Formula; Space group; Method; Result; measured
CuS3Ta; Pnma; r2SCAN; "density 5.31 g/cm³; energy above competing phases 40 meV/atom; cohesive energy 5.02 eV/atom"; -
HfOs2; Fd-3m; r2SCAN; "density 18.69 g/cm³; energy above competing phases 161 meV/atom; cohesive energy 7.89 eV/atom; states at Fermi level 0.94 per eV per atom"; -
Fe2Mn5O8; I-4m2; r2SCAN+U; density 4.24 g/cm³; -
CrMn; P4/nmm; r2SCAN; "density 6.28 g/cm³; cohesive energy 3.33 eV/atom; states at Fermi level 0.523 per eV per atom"; -
BiNi2SbY2; Cm; r2SCAN; "density 7.97 g/cm³; energy above competing phases 1 meV/atom; cohesive energy 4.60 eV/atom"; -
ClCu6GdO8; Fm-3m; r2SCAN; "density 5.96 g/cm³; energy above competing phases -11 meV/atom; cohesive energy 4.46 eV/atom; states at Fermi level 0.20 per eV per atom"; -
BiF4Li; I4_1/a; r2SCAN; "density 6.22 g/cm³; energy above competing phases -1 meV/atom; cohesive energy 4.03 eV/atom"; -
Cl2H2O2Se; P1; r2SCAN+D4; "density 2.50 g/cm³; energy above competing phases 35 meV/atom"; -
simmonsite (AlF6LiNa2); -; r2SCAN+rVV10; "density 3.18 g/cm³; energy above competing phases -7 meV/atom; cohesive energy 4.76 eV/atom"; -
barium telluride (BaTe); Pm-3m; r2SCAN; "density 5.76 g/cm³; energy above competing phases 171 meV/atom; cohesive energy 4.10 eV/atom"; BaTe (Fm-3m): density 5.13 g/cm³ (298 K), cohesive energy 707 kJ/mol (heats of formation)
BaO4Sc2; P2_1/m; PBE; "density 4.40 g/cm³; energy above competing phases 9 meV/atom; cohesive energy 6.52 eV/atom"; -
RbSbSr; P4/nmm; r2SCAN; "density 3.54 g/cm³; cohesive energy 2.66 eV/atom"; -
BiGdRh; Pnma; PBE; "density 11.17 g/cm³; energy above competing phases 25 meV/atom; cohesive energy 4.70 eV/atom; states at Fermi level 0.68 per eV per atom"; -
CaClH3O4Si; P1; r2SCAN+rVV10; "density 2.35 g/cm³; cohesive energy 4.81 eV/atom"; -
Bi3Cl2LiO4; Amm2; r2SCAN+rVV10; "density 7.21 g/cm³; energy above competing phases 5 meV/atom; cohesive energy 3.90 eV/atom"; -
AlB2Be; R3m; r2SCAN; "density 2.60 g/cm³; cohesive energy 4.87 eV/atom; states at Fermi level 0.20 per eV per atom"; -